First-principles data

At the GGA-PBEsol level, the platinum bismuth phosphide Pt₁₆BiP in C2/m, monoclinic (remark: without LO-TO splitting) shows a highest-frequency Γ mode without LO–TO splitting of 298 cm⁻¹.

According to GGA-PBEsol, the zirconium manganese germanide ZrMnGe in I4/mmm, tetragonal has a theoretical bandgap energy of 0.00 eV.

According to GGA-PBEsol, HgMoF6 in P63/mmc (remark: doubtful: it includes the strain energy of another functional's geometry) has a total-energy difference E − E_R3̄ of 0.49 meV atom⁻¹.

At the SevenNet-0 (machine-learned potential) level, the lanthanum palladium tin silicide La₂Pd₄Sn₃Si in P4̄m2, tetragonal shows a heat of formation of -0.82 eV atom⁻¹.

At the GGA-PBEsol level, α-quartz silicon(IV) oxide (+4.5% [0001]/[112̄0] shear strain) (remark: doubtful) shows a hole eff. mass (directional harmonic avg.) of 3.309 m_e.

According to HSE, C₆H₁₈Cr₂N₁₂ in R3̄, rhombohedral (uniaxial strain ε = +1.6% along [11̄00]) has a CBM effective mass of 2.98 m_e.

According to MACE-MPA-0 (machine-learned potential), the scandium titanium phosphide ScTiP₂ in R3̄m, rhombohedral (at the lattice parameters of ScHfP₂) has a bulk modulus B of 71 GPa.

At the rev-vdW-DF2 level, Ge₂Ga₂Te₅ in P3̄m1, trigonal ((0001) biaxial strain, ε = -0.5%) shows a theoretical bandgap energy of 0.00 eV.